DFT results

1. orthorhombic NaPdUSe3 [Cmcm]: r²SCAN Pd 4d orbital occupancy per atom 9.2, occupied Pd 4d band centre relative to the VBM -2.38 eV, U 6d orbital occupancy per atom 2.6, U 5f orbital occupancy per atom 2.9, occupied U 5f band centre relative to the VBM -0.98 eV, Se 4p orbital occupancy per atom 4.4
2. LaPd8P2 [C2/m]: r²SCAN La 5d orbital occupancy per atom 2.0, occupied La 5d band center relative to the Fermi level -3.03 eV, La 4f orbital occupancy per atom 0.2, occupied La 4f band center relative to the Fermi level -2.11 eV, Pd 4d orbital occupancy per atom 9.2, occupied Pd 4d band center relative to the Fermi level -3.12 eV